First-principles data

Task: estimate the PBEsol+SOC result for Ni-site Pd (Pd_Ni) in wolframite-type nickel molybdate in P2/c (1 out of 4) (remark: doubtful: the moment doesn't fit the electron count, so bands are partly filled on this k-mesh).
Answer: total spin moment per cell 4.234 μ_B, maximum local spin moment 1.421 μ_B and highest atom-resolved orbital moment m_L in absolute value 0.144 μ_B

Q: What does r2SCAN give for a neutral vacancy on the O sublattice (V_O) (site 1 of 2) in RuAgBi2O6 in R3 (30 atoms/cell)?
A: The total spin moment per cell is 7 μ_B and the maximum local spin moment is 1.593 μ_B.

Q: What does PBEsol+SOC give for Ni-site Re (Re_Ni) in 2H-barium nickelate (1 out of 6)?
A: The total spin moment per cell is 2.997 μ_B, the maximum local spin moment is 0.911 μ_B and the highest atom-resolved orbital moment m_L in absolute value is 0.051 μ_B.

Q: What does r2SCAN give for O-site Cl (Cl_O) (site 3 of 3) in Y2ZrO5 in C2/c (1 out of 20)?
A: The total spin moment per cell is 1 μ_B and the maximum local spin moment is 0.187 μ_B.

Task: estimate the PBEsol+SOC result for Br-site Te (Te_Br) in RbBrCl2 in P63/mmc (1 out of 8).
Answer: total spin moment per cell 1.007 μ_B, maximum local spin moment 0.429 μ_B and highest atom-resolved orbital moment m_L in absolute value 0.401 μ_B

Q: What does r2SCAN+D4 give for a neutral N interstitial (N_i) in KH2N in P21212 (32 atoms/cell)?
A: The total spin moment per cell is 1 μ_B and the maximum local spin moment is 0.326 μ_B.

Task: estimate the r2SCAN result for Cl-site S (S_Cl) in LiAg3Cl4 in I-42m (with 6.25% sulfur) (remark: doubtful).
Answer: total spin moment per cell 1 μ_B and maximum local spin moment 0.293 μ_B

Task: estimate the HSE06 result for Mn-site Ag (Ag_Mn) (5-fold site) in Mn3N2 (manganese(II) nitride) in I4/mmm (1 out of 24).
Answer: total spin moment per cell 4.477 μ_B and maximum local spin moment 3.629 μ_B

Task: estimate the PBEsol result for B-site Ge (Ge_B) in RbBC4N4 (rubidium tetracyanoborate) in I41/a (1 out of 4).
Answer: total spin moment per cell 1 μ_B

Task: estimate the PBEsol result for Ag-site Pb (Pb_Ag) in Ag3VS3Se in R3m (1 out of 12).
Answer: total spin moment per cell 1 μ_B and maximum local spin moment 0.276 μ_B

Q: What does MS1 give for a neutral H interstitial (H_i) in H3CuZnO3Cl in P21/m (36 atoms/cell)?
A: The total spin moment per cell is 3 μ_B and the maximum local spin moment is 0.683 μ_B.

Task: estimate the r2SCAN result for Pb substituting for Al (site 1 of 2) in CaAl2O4 in P21/m (1 in 8).
Answer: total spin moment per cell 1 μ_B and maximum local spin moment 0.215 μ_B

Task: estimate the PBEsol result for Ta-site Er (Er_Ta) in Ta2O5 (tantalum pentoxide) in Cmmm (1 out of 12) (remark: doubtful).
Answer: total spin moment per cell 4.535 μ_B and maximum local spin moment 3.115 μ_B

Task: estimate the PBEsol result for Cl-site Te (Te_Cl) (site 2 of 2) in Fr2TaOCl5 in I4mm (1 out of 20).
Answer: total spin moment per cell 1 μ_B and maximum local spin moment 0.477 μ_B

Task: estimate the PBEsol result for a neutral Bi interstitial (Bi_i) in Na3Ba3SbBi2 in P31m (27 atoms/cell) (remark: doubtful).
Answer: total spin moment per cell 0.233 μ_B and maximum local spin moment 0.030 μ_B

Task: estimate the HSE06 result for As-site Te (Te_As) in BaMn2PAs in I4mm (1 out of 5).
Answer: total spin moment per cell 48.47 μ_B and maximum local spin moment 4.388 μ_B

Q: What does r2SCAN+D3(BJ)-ATM give for a neutral Cl vacancy in Fr2HCl in R-3m (28-atom cell)?
A: The total spin moment per cell is 1 μ_B and the maximum local spin moment is 0.019 μ_B.

Task: estimate the MS0 result for a neutral vacancy on the O sublattice (V_O) (site 1 of 4) in HgB4O7 (mercury tetraborate) in Pmn21 (48 atoms/cell) (remark: doubtful).
Answer: total spin moment per cell 0.129 μ_B and maximum local spin moment 0.077 μ_B

Q: What does LDA give for Ga-site Pb (Pb_Ga) in ordered In0.75Ga0.25Se in P3m1 (1 out of 4) (remark: doubtful: the moment doesn't fit the electron count, so bands are partly filled on this k-mesh)?
A: The total spin moment per cell is 0.556 μ_B and the maximum local spin moment is 0.147 μ_B.

Task: estimate the r2SCAN+rVV10 result for P substituting for O in spinel GeCu2O4 in I41/amd (1 in 16) (remark: doubtful: the moment doesn't fit the electron count, so bands are partly filled on this k-mesh).
Answer: total spin moment per cell 0.875 μ_B and maximum local spin moment 0.677 μ_B

Q: What does r2SCAN give for Se-site Sb (Sb_Se) (3-fold site) in Cs2BaCd2Se4 in C2/m (1 out of 12)?
A: The total spin moment per cell is 1 μ_B and the maximum local spin moment is 0.379 μ_B.

Q: What does DD-r2SCANH give for Zn-site Co (Co_Zn) in zinc-blende ZnS in F-43m (with 12.5% cobalt)?
A: The total spin moment per cell is 3 μ_B and the maximum local spin moment is 2.615 μ_B.

Q: What does N12 give for a neutral vacancy on the In sublattice (V_In) (site 2 of 2) in RbScIn2Cl6 in R3 (30 atoms/cell)?
A: The total spin moment per cell is 0.982 μ_B and the maximum local spin moment is 0.332 μ_B.

Task: estimate the r2SCAN+D3(BJ) result for In-site Ir (Ir_In) in beta-indium monoselenide in P63/mmc (1 out of 16) (remark: doubtful).
Answer: total spin moment per cell 0.222 μ_B and maximum local spin moment 0.130 μ_B

Task: estimate the r2SCAN result for Hg-site Li (Li_Hg) in Cd5HgS3Se3 in P3m1 (1 out of 4) (remark: doubtful: the moment doesn't fit the electron count, so bands are partly filled on this k-mesh).
Answer: total spin moment per cell 0.556 μ_B and maximum local spin moment 0.104 μ_B

Q: What does PBEsol give for Zn-site Cu (Cu_Zn) (site 1 of 2) in phenacite-type zinc germanate (1 out of 12)?
A: The total spin moment per cell is 1 μ_B and the maximum local spin moment is 0.606 μ_B.

Q: What does r2SCAN give for Cd-site Au (Au_Cd) (next to 1 S and 3 Se) in ordered Mg0.5Cd0.5S0.75Se0.25 in R3m (1 out of 8) (remark: doubtful: the moment doesn't fit the electron count, so bands are partly filled on this k-mesh)?
A: The total spin moment per cell is 0.778 μ_B and the maximum local spin moment is 0.174 μ_B.

Q: What does TM give for Te-site Sb (Sb_Te) (site 7 of 8) in ordered HgS0.1Se0.1Te0.8 in P1 (1 out of 16) (remark: doubtful: the moment doesn't fit the electron count, so bands are partly filled on this k-mesh)?
A: The total spin moment per cell is 0.574 μ_B and the maximum local spin moment is 0.070 μ_B.

Task: estimate the LDA result for Ir substituting for Te in α-TeO2 in P41212 (1 in 8).
Answer: total spin moment per cell 1 μ_B and maximum local spin moment 0.551 μ_B

Q: What does mBEEF give for O-site N (N_O) (3-fold site) in LiH3O2 in C2/m (1 out of 16)?
A: The total spin moment per cell is 1 μ_B and the maximum local spin moment is 0.327 μ_B.

Task: estimate the r2SCAN+rVV10 result for a neutral vacancy on the Na sublattice (V_Na) (site 1 of 4) in Na4CoO4 in P-1 (36 atoms/cell) (remark: not the ground state).
Answer: total spin moment per cell 19 μ_B and maximum local spin moment 3.063 μ_B

Q: What does r2SCAN give for O-site N (N_O) in Ba2ScBiO6 in R-3 (1 out of 18)?
A: The total spin moment per cell is 1 μ_B and the maximum local spin moment is 0.748 μ_B.